Compound, Space group, System, Functional, Result, experimental value
MoS2, P31m, -, PBE, theoretical density 4.25 g/cm^3; formation energy with respect to competing phases 215 meV atom⁻¹; energy of cohesion 4.82 eV per atom, "MoS2 (2H1, P63/mmc): density 4.998 g/cm³ (calculated from cell data, X-ray); MoS2 (P63/mmc): cohesive energy 5.18 eV per atom"
monoclinic Fe₄F₁₃, C2, -, r²SCAN+U, total magnetic moment per atom 0.06 μ_B/atom, -
tetragonal CsAlF₄, P4/nbm, -, PBE, total magnetic moment per atom 0.00 μ_B/atom, -
monoclinic GaAlB₂O₆, C2/c, -, r²SCAN, cell volume per atom 7.8 Å3/atom, -
PrOs2Si2, I4/mmm, -, PBE, shear modulus 86.6 GPa; Young's modulus of elasticity 217 GPa, -
tetragonal LiLa₂SbN₄, I4̄, -, HSE06, calculated bandgap energy 3.02 eV, -
RbBiClF6, Cm, start: HSE06, GW (G0W0@HSE06), calculated bandgap energy 6.31 eV, -
CuCl2·2H2O, Pmna, -, r²SCAN+rVV10, total magnetic moment per atom 0.00 μ_B/atom, -
BaLa2O4, P63/mmc, -, "PET-MAD, harmonic (on a structure that the potential relaxed and DFT didn't)", "minimum optical mode frequency at Γ from a machine-learning force field (MLFF, imaginary modes negative) 29 1/cm; ω_max(Γ) (MLIP, no LO-TO splitting) 501 1/cm; lowest phonon frequency at cell-doubling wavevectors from a machine-learning potential (negative if imaginary) 18 1/cm; highest phonon frequency from a machine-learned interatomic potential 523 1/cm", -
orthorhombic Tm₂TeS₂, Immm, -, r²SCAN, theoretical density 6.12 g/cm^3; formation energy with respect to competing phases -3 meV atom⁻¹, -
PtZnGa, I4/mmm, -, r²SCAN, shear modulus 34 GPa; Young's modulus of elasticity 94 GPa, -
monoclinic Cs₃Cu₂(ClO₄)Cl₆, Cm, -, r²SCAN, theoretical density 3.31 g/cm^3; formation energy with respect to competing phases 54 meV atom⁻¹; energy of cohesion 3.02 eV per atom, -
tetragonal NaInF₄, I4₁/amd, compare: structure, LDA against the same structure, relative energy ΔE_LDA with respect to the trial's reported lower-energy structure -17 meV atom⁻¹, -
rhombohedral CdZrF₆, R3̄, -, r²SCAN+U, total magnetic moment per atom 0.00 μ_B/atom, -
monoclinic Tl₂Te₅, C2/m, -, r²SCAN+rVV10, E_f -0.15 eV per atom, -
orthorhombic VCo₅PdPt, Amm2, -, r²SCAN, total magnetic moment per atom 0.91 μ_B/atom, -
tetragonal LuAuTe₂, P4̄2₁m, -, r²SCAN+rVV10, cell volume per atom 27.3 Å3/atom, -
triclinic CrVO₃F, P1, -, r²SCAN+U, theoretical density 4.58 g/cm^3; formation energy with respect to competing phases 38 meV atom⁻¹, -
monoclinic PdTeS, P2₁, -, r²SCAN+rVV10, cell volume per atom 23.4 Å3/atom, -
LiFe3OsO8, Cm, -, r²SCAN, E_f -1.44 eV per atom, -
tetragonal HfZrPd, P4/nmm, -, r²SCAN, total magnetic moment per atom 0.00 μ_B/atom, -
monoclinic TlNb₂O₄N, P2₁/m, -, r²SCAN+rVV10, incompressibility 71 GPa, -
RhSn4, Im-3m, -, r²SCAN, cell volume per atom 25.2 Å3/atom, -
V2CN, P63/mmc, -, r²SCAN, theoretical density 6.01 g/cm^3; energy of cohesion 6.35 eV per atom; density of states at the Fermi energy 0.46 per eV per atom, -
KMgSb, P4/nmm, -, r²SCANh, calculated direct gap Eg^dir 2.15 eV; theoretical density 3.22 g/cm^3; formation energy with respect to competing phases -126 meV atom⁻¹, -
orthorhombic Cs₂CdI₂Br₂, Ama2, -, r²SCAN+rVV10, theoretical density 4.27 g/cm^3; formation energy with respect to competing phases 24 meV atom⁻¹; energy of cohesion 2.74 eV per atom, -
tetragonal K₂FeInO₄, I4̄, -, r²SCAN+rVV10, theoretical density 3.96 g/cm^3; formation energy with respect to competing phases 108 meV atom⁻¹; energy of cohesion 4.35 eV per atom, -
SrLaTiO4, Cmcm, "double counting: following, kelvin: 600", "PBEsol+DMFT at 600 K, paramagnetic", DMFT gap in the paramagnetic phase 0.0 eV; DFT+DMFT mass enhancement factor 2.2; Sommerfeld coefficient γ per formula unit from DMFT 25.7 mJ/(mol K²); largest dynamically screened local magnetic moment along a single axis in the paramagnetic phase (DMFT) 0.6 Bohr magnetons; maximum instantaneous local moment along a single axis (DMFT) 1.34 Bohr magnetons, -
tetragonal NbVO₄, I4₁/a, -, r²SCAN+rVV10, theoretical density 5.24 g/cm^3; formation energy with respect to competing phases 12 meV atom⁻¹; energy of cohesion 6.70 eV per atom; density of states at the Fermi energy 0.03 per eV per atom, -
trigonal Be₁₁B₂C₅, P3m1, -, HSE06, calculated direct gap Eg^dir 3.56 eV, -
monoclinic PdVF₆, P2/m, -, r²SCAN+U, cell volume per atom 15.1 Å3/atom, -
tetragonal Bi₂ZnTiO₆, P4mm, -, HSE06+D3, calculated bandgap energy 2.26 eV, -